compound & case & method & remark & result \\
\hline
an O vacancy with added N near the interface of amorphous HfO2 on amorphous Al2O3 & 0.1 Å into the amorphous Al2O3 from interface 1 & HSE & one site in one model; a metastable level; this method missed its lab check & Fermi level above the amorphous HfO$_{2}$ VBM at which charge states +1 and 0 have equal formation energy 2.68 eV \\
oxygen vacancy with incorporated nitrogen near the interface between amorphous HfO$_{2}$ and the amorphous SiO$_{2}$ beneath it & 1.2 Å into the a-HfO$_{2}$ from interface 1 & HSE & one site in one model; includes a wider rearrangement of the stack; this method missed its lab check & Fermi level above the amorphous HfO$_{2}$ VBM at which charge states +2 and -1 have equal formation energy 2.18 eV \\